Simulation summary

Formula	Symmetry	System	Functional	Remark	Result
ZnGaInO4	#10	V_Zn-Sn_In complex, with its cations ordered, on the In site with 6 O neighbours at a mean 2.19 Å, net spin 1 μB at charge 0 and 0 μB at charge -1	HISS	one charge is never the lowest (negative U); this method missed its lab check	(0/-) acceptor level above the valence band 1.43 eV; (0/-) acceptor level below the conduction band 2.61 eV
ordered Hf0.5Zr0.5O2	#4	point defect Pd_i, an ordered alloy	r2SCAN with HSE06 band edges	a lower state may be missing; less sure for a partly filled d or f shell; the host's gap may be too narrow	(2+/+) double donor level above the valence band 2.53 eV; (2+/+) double donor level below the conduction band 3.18 eV; (+/0) donor level above the valence band 2.78 eV; (+/0) donor level below the conduction band 2.93 eV; (0/2-) transition level above the valence band 4.37 eV; (0/2-) transition level below the conduction band 1.34 eV
an extra Ti atom in amorphous Si4O5N2	-	mean over cells' lowest sites	DFT-r2SCAN	not checked against measurements; a learned potential made the glass	(+/0) donor level above the valence band 2.01 eV
4H-SiC	#186	F_i-V_Si complex, on the quasi-cubic site of Si, net spin 2 μB at charge -1 and 1 μB at charge -2	DFT-r2SCAN	the spin is unsure; this method missed its lab check	(-/2-) double acceptor level above the valence band 2.17 eV; (-/2-) double acceptor level below the conduction band 0.44 eV
amorphous SiOₓ (x = 1.5) containing one interstitial Ge atom	-	mean over cells' lowest sites	DFT-r2SCAN	not checked against measurements; the glass is a bond-switching model; charge or spin leaves the guest in some cells; inside a band	(2+/+) double donor level above the valence band -0.42 eV
an extra Ru atom in amorphous GeSe	-	mean over cells' lowest sites	r2SCAN+rVV10 on r2SCAN geometries	not checked against measurements; a learned potential made the glass; charge or spin leaves the guest in some cells; inside a band	(4+/3+) transition level above the valence band -0.19 eV; (3+/2+) triple donor level above the valence band -0.02 eV
hexagonal BN	-	point defect Cu_i	r2SCAN+rVV10 with HSE06 band edges	a lower state may be missing; less sure for a partly filled d or f shell; the host's gap may be too narrow	(+/0) donor level above the valence band 4.13 eV; (+/0) donor level below the conduction band 1.38 eV; (0/-) acceptor level above the valence band 4.51 eV; (0/-) acceptor level below the conduction band 1.00 eV
β-Si3N4	P63/m	P on Si's site next to Ti on Si's site, in its lowest form at each charge	DFT-r2SCAN	not checked against measurements	(+/0) donor level above the valence band 2.44 eV; pressure coefficient of the (+1/0) charge transition level with respect to the valence band edge 13 meV/GPa; pressure coefficient of the energy separation from the (+1/0) level up to the CBM 1 meV/GPa
ZnTe	-	point defect Sc_Zn	DFT-HSE06	spin-orbit coupling matters here, and is left out; less sure for a partly filled d or f shell; this method missed its lab check	(+/0) donor level above the valence band 1.72 eV; (+/0) donor level below the conduction band 0.61 eV
Si	-	point defect Si_i, net spin 0 μB at charge 0 and 1 μB at charge -1	HISS	this method missed its lab check	(0/-) acceptor level above the valence band 1.36 eV; (0/-) acceptor level below the conduction band 0.06 eV
YAG (Al5Y3O12)	#230	point defect Cr_i	r2SCAN with HSE06 band edges	a lower state may be missing; less sure for a partly filled d or f shell; an unsure finite-size correction; the host's gap may be too narrow	(4+/3+) transition level above the valence band 1.24 eV; (4+/3+) transition level below the conduction band 5.02 eV; (3+/2+) triple donor level above the valence band 3.49 eV; (3+/2+) triple donor level below the conduction band 2.77 eV
HfSiO4	#141	Si_Hf-B_Si complex, in its lowest form at each charge	DFT-HSE06	the pair may not be bound; its two charges lie on unlike sites or axes; not checked against measurements	(2-/3-) triple acceptor level above the valence band 6.17 eV; pressure coefficient of the (-2/-3) charge transition level with respect to the valence band edge 53 meV/GPa; pressure coefficient of the energy separation from the (-2/-3) level up to the CBM -28 meV/GPa
ScAl7N8	Cm	interstitial Mn, an ordered alloy	G0W0 from r2SCAN + r2SCAN relaxation energies	a lower state may be missing; less sure for a partly filled d or f shell; the host's gap may be too narrow; not converged with the cell's size; not checked against measurements	(2+/+) double donor level above the valence band 3.30 eV
rutile GeO2	P42/mnm	Ag on Ge's site, net spin 0 μB at charge +1 and 1 μB at charge 0, in a metastable form at charge +1	DD-r2SCAN	-	(+/0) donor level above the valence band 1.19 eV; (+/0) donor level below the conduction band 3.81 eV
cubic Sc2O3	Ia-3	Ir on Sc's site, on the 8a site with 6 O neighbours at a mean 2.12 Å	r2SCAN with HSE06 band edges	spin-orbit coupling matters here, and is left out; less sure for a partly filled d or f shell; the host's gap may be too narrow	(3+/2+) triple donor level above the valence band 0.89 eV; (3+/2+) triple donor level below the conduction band 4.80 eV; (2+/+) double donor level above the valence band 1.68 eV; (2+/+) double donor level below the conduction band 4.02 eV; (+/0) donor level above the valence band 2.38 eV; (+/0) donor level below the conduction band 3.32 eV
cristobalite-like GeSe2	#122	point defect Ca_Ge	DFT-HSE06	the host's gap may be too narrow	(0/2-) transition level above the valence band 1.26 eV; (0/2-) transition level below the conduction band 1.18 eV
rhombohedral LaAlO3	R-3c	Ta on Al's site	DD-RSH-CAM	spin-orbit coupling matters here, and is left out; less sure for a partly filled d or f shell; r2SCAN misplaces the host's 4f levels; the host's gap may be too wide	(2+/+) double donor level above the valence band 5.35 eV; (2+/+) double donor level below the conduction band 1.06 eV; (+/0) donor level above the valence band 5.83 eV; (+/0) donor level below the conduction band 0.58 eV
ordered AlSb0.5As0.5	#115	point defect H_As, an ordered alloy	DD-RSH-CAM	spin-orbit coupling matters here, and is left out; a lower state may be missing	(2+/0) transition level above the valence band 0.41 eV; (2+/0) transition level below the conduction band 1.01 eV
rhombohedral Bi2Te3	#166	point defect P_i	DD-RSH-CAM	a lower state may be missing; spin-orbit coupling matters here, and is left out; this method missed its lab check	(3+/-) transition level above the valence band 0.37 eV; (3+/-) transition level below the conduction band 0.33 eV
ordered inverse spinel SnZn2O4	#91	point defect Zr_Zn, on the 4a site with 6 O neighbours at a mean 2.13 Å	r2SCAN with HSE06 band edges + a hydrogenic model with r2SCAN's band mass	less sure for a partly filled d or f shell; the host's gap may be too narrow	(2+/+) double donor level above the valence band 3.16 eV; (2+/+) double donor level below the conduction band 0.11 eV; (+/0) donor level above the valence band 3.24 eV; (+/0) donor level below the conduction band 0.03 eV
CO on S's site in free-standing monolayer 1T-SnS2	-	-	r2SCAN+rVV10 + spin-orbit coupling	such values missed their lab check	(-/2-) double acceptor level above the valence band 2.58 eV; (-/2-) double acceptor level below the conduction band -0.62 eV; ε(-1/-2) vs. vacuum -4.53 eV
Al7BN8	#8	point defect Fe_i, an ordered alloy	DD-RSH-CAM	a lower state may be missing; less sure for a partly filled d or f shell; this method missed its lab check	(3+/2+) triple donor level above the valence band 1.98 eV; (3+/2+) triple donor level below the conduction band 3.91 eV; (2+/+) double donor level above the valence band 2.73 eV; (2+/+) double donor level below the conduction band 3.16 eV; (+/-) transition level above the valence band 4.15 eV; (+/-) transition level below the conduction band 1.75 eV
ordered AlSb0.75As0.25	#215	point defect Zn_i, an ordered alloy	DD-RSH-CAM	a charge may not be stable; a lower state may be missing; spin-orbit coupling matters here, and is left out; this method missed its lab check	(2+/+) double donor level above the valence band 0.30 eV; (2+/+) double donor level below the conduction band 1.17 eV
rhombohedral MoS2	-	point defect Au_i	r2SCAN+rVV10 with HSE06 band edges	a lower state may be missing; spin-orbit coupling matters here, and is left out; less sure for a partly filled d or f shell; may be too deep; only probably shallow	(+/0) donor level above the valence band 1.30 eV; (+/0) donor level below the conduction band 0.13 eV
single interstitial Ge atom in a-Ta3N5	-	mean over cells' lowest sites	DD-PBE0 on r2SCAN geometries	not checked against measurements; a learned potential made the glass; charge or spin leaves the guest in some cells; a charge between them is left out, as it didn't stay on the guest	(4+/2+) transition level above the valence band 1.46 eV
normal spinel Al2MgO4	-	point defect Ru_i	G0W0 from r2SCAN + r2SCAN relaxation energies	a lower state may be missing; less sure for a partly filled d or f shell; the host's gap may be too narrow; not converged with the cell's size; not checked against measurements	(0/-) acceptor level above the valence band 6.28 eV; (-/2-) double acceptor level above the valence band 7.52 eV
AlN	-	point defect Re_Al, net spin 0 μB at charge +4 and 1 μB at charge +3	HISS	an unsure charge correction; this method missed its lab check	(4+/3+) transition level above the valence band 0.33 eV; (4+/3+) transition level below the conduction band 6.29 eV
ordered Mg0.25Zn0.75Se	#215	point defect Cu_i, an ordered alloy	r2SCAN with HSE06 band edges + a hydrogenic model with r2SCAN's band mass	a lower state may be missing; less sure for a partly filled d or f shell; the host's gap may be too narrow	(+/0) donor level above the valence band 2.61 eV; (+/0) donor level below the conduction band 0.03 eV
tetragonal TiBaO3	#99	point defect Pd_i	r2SCAN with HSE06 band edges	the perfect host is probably unstable at 0 K; a lower state may be missing; less sure for a partly filled d or f shell; a charge may not be stable; the host's gap is unsure	(3+/2+) triple donor level above the valence band 0.42 eV; (3+/2+) triple donor level below the conduction band 2.89 eV
borosilicate glass (4 B : 15 Si) with a single Ir interstitial	-	mean over cells' lowest sites	DFT-r2SCAN	not checked against measurements; the glass is a bond-switching model	(2+/+) double donor level above the valence band 1.07 eV; (+/0) donor level above the valence band 2.16 eV; (0/-) acceptor level above the valence band 4.20 eV
free-standing single layer of 1T-HfS2 with one adsorbed cobalt atom	-	-	DFT-HSE06	such values missed their lab check	(2+/+) double donor level above the valence band 0.23 eV; (2+/+) double donor level below the conduction band 1.95 eV; ε(+2/+1) vs. vacuum -6.83 eV
cubic La2O3	#206	point defect Ar_i	DD-RSH-CAM	the carriers may be the host's own; a lower state may be missing; r2SCAN misplaces the host's 4f levels; the host's gap may be too wide; this method missed its lab check	(0/-) acceptor level above the valence band 5.45 eV; (0/-) acceptor level below the conduction band 0.76 eV